Simulation summary

DFT-PBEsol run on CaMgGe₂Si₂(11-20) (R3m, rhombohedral), slab thickness = 5.8 Å finished: mean distance to the closest neighbouring atom = 2.553 angstrom, distance between the top and bottom atomic planes of the slab = 4.444 angstrom, minimum interatomic distance = 2.366 angstrom
optB88-vdW run on Zr₂CN(11-20) (R-3m, rhombohedral), slab thickness = 8.2 Å (remark: doubtful: it includes the strain energy of another functional's geometry) finished: γ_surf = 3.2 J m⁻²
r2SCAN+rVV10 run on Na2NiO2 (C2/m), Ga substituting for Ni, 1 in 7 finished: cell spin magnetic moment = 1 Bohr magnetons, maximum site-projected spin moment = 0.511 Bohr magnetons
DFT (LDA) run on FeS₂ (iron disulfide), (001)-oriented slab, thickness ≈ 8 Å, Se substituted for the outermost S finished: CBM depth below vacuum = 4.7 eV
DFT-PBEsol run on PdNiGe2, (100) film, about 9 Å thick (on the ordered crystal's own axes) finished: work function Φ = 4.7 eV
optB88-vdW run on hcp ruthenium(10-10) (P6₃/mmc, hexagonal), slab thickness = 4.6 Å finished: work function Φ = 5.2 eV [measured: work function = 4.6 eV (single crystal, (10-10) face, recommended from several methods)]
DFT-r2SCAN run on MoReS2Te2 (Imm2) finished: unit-cell parameter a = 7.026 angstrom, cell length b = 7.349 angstrom, c lattice constant = 10.31 angstrom
SevenNet-0 (machine-learned potential) run on Cs₃KP₂O₆F₂ (Pmn2₁, orthorhombic) finished: atomic volume = 21 Å3/atom
DFT-PBEsol run on NaNb2O5 (Cmmm) finished: atomic volume = 12 Å3/atom
DFT-r2SCAN run on CuPt-ordered Ga₂AsSb(11-20), slab thickness = 8.3 Å finished: IP = 4.9 eV
DFT-PBEsol run on GeSiO₄(110) (I4₁md, tetragonal), slab thickness = 6.5 Å finished: CBM depth below vacuum = 5.5 eV
SCAN run on HfTiO₄ (hafnium titanate) (I4₁md, tetragonal), (110) surface plane, slab thickness = 9.4 Å finished: CBM depth below vacuum = 4.6 eV
DFT-PBE run on RhCo₂(010) (Immm, orthorhombic), slab thickness = 7.2 Å finished: γ_surf = 2.3 J m⁻²
HSE06@PBE run on tetragonal BiOCl (P4/nmm), sheet, 2 layers finished: IP = 8.2 eV
PET-MAD-S 1.6 (machine-learned potential) run on Zn₃GeO₄ (R3m, rhombohedral), neutral Ge monovacancy (VGe), pure-element reservoirs, 32-atom supercell (remark: doubtful: it includes the strain energy of another functional's geometry) finished: E_form = -0.4 eV
rigid-ion Morse (force field) run on Si₂GeO₆ (C2, monoclinic) finished: atomic volume = 14 Å3/atom
DFT-PBEsol run on rhombohedral germanium selenide(11-20), slab thickness = 15.7 Å finished: mean distance to the closest neighbouring atom = 2.593 angstrom, distance between the top and bottom atomic planes of the slab = 13.74 angstrom, minimum interatomic distance = 2.533 angstrom
DFT-PBE run on ZnSnPAs(010) (Cc, monoclinic), slab thickness = 8.2 Å finished: IP = 5.0 eV
PET-MAD-S 1.6+D3(BJ) (machine-learned potential) run on In2SeS (P21/m) finished: atomic volume = 25 Å3/atom
DFT-PBEsol run on HfSn₂GeSi₂N₈ (Pm, monoclinic) finished: average bond length from Sn to its 4 closest atoms = 2.030 angstrom, average bond length from Hf to its 4 closest atoms = 2.013 angstrom
DFT-PBE run on LaCu₂(11-20) (P6/mmm, hexagonal), slab thickness = 6.4 Å finished: work function Φ = 2.9 eV
DFT-PBE run on tetragonal silver gallium sulfide(110), slab thickness = 10.2 Å finished: γ_surf = 0.3 J m⁻²
optB86b-vdW run on Si2GeP4 (P21/m) (remark: doubtful: it includes the strain energy of another functional's geometry) finished: formation enthalpy = 0.2 eV per atom
DFT-PBEsol run on Ti₂Al₅ (R-3m, rhombohedral) finished: unit-cell parameter a = 2.878 angstrom, c lattice constant = 48.07 angstrom
DFT-PBEsol run on PbFCl-type SrFBr(100), slab thickness = 6.3 Å finished: calculated lowest direct bandgap = 3.866 eV
PET-MAD-S 1.6+D3(BJ) (machine-learned potential) run on In₂CS(11-20) (P3m1, trigonal), slab thickness = 3.8 Å finished: γ_surf = 0.8 J m⁻²
HSE06@PBE run on GeSi2 (Imma), (010) surface, 17.5 Å film, hydrogen-capped finished: calculated bandgap energy = 1.3 eV
r2SCAN+SOC run on NaSn2As2 (R-3m), (11-20) surface, 8.1 Å film finished: work function Φ = 4.6 eV
DFT (LDA) run on AlB2-type yttrium diboride (P6/mmm, hexagonal), Hf substituting for Y (HfY), on 1 of 8 sublattice sites finished: N(E) within ~0.4 eV of EF = 0.317 states/eV per atom
PET-OMat-S (machine-learned potential) run on Al (aluminum) (Fm-3m, cubic), (001) surface plane, slab thickness = 10.1 Å finished: γ_surf = 0.9 J m⁻² [measured: Al (Fm-3m): mean surface energy = 0.98 J/m² (crystal-vapor)]
PET-OMat-S+D3(BJ) (machine-learned potential) run on BiSbTe3 (R-3m), sheet, 3 layers finished: cleavage energy Ecl = 0.4 J m⁻²
MACE-MPA-0+D3(BJ) (machine-learned potential) run on quartz-type germanium dioxide(0001), slab thickness = 11.4 Å finished: γ_surf = 0.8 J m⁻²